Computed values

formula, space group, system, method, remark, result
NbTaAl₂N₄O₂, No. 1, "Si-for-N substitution (site 3 of 4), 1 in 12", DFT (PBE), -, total magnetization of the cell 1 Bohr magnetons; maximum site-projected spin moment 0.183 Bohr magnetons
orthorhombic lead chloride, -, "(010) surface, 4.5 Å film", DFT (PBE), -, ionisation energy 7.1 eV
CsK₃Se₆ (cesium potassium selenide), No. 8, -, DFT (PBE), -, formation energy from the elements -0.8 eV atom⁻¹
BiCuSCl₂, No. 63, "neutral Bi antisite on the S site, 30-atom cell, from the pure elements", PBEsol+D3(BJ), doubtful: it includes the strain energy of another functional's geometry, defect formation energy 2.0 eV